Calculated properties

crystal & symmetry & system & functional & E_ads of CO (HSE06+D4) [eV] \\
\hline
CuCdAlTe3 & Cm & (010) surface & the study of adsorption in HSE06+D4 (starting from r2SCAN's structures) & -0.66 \\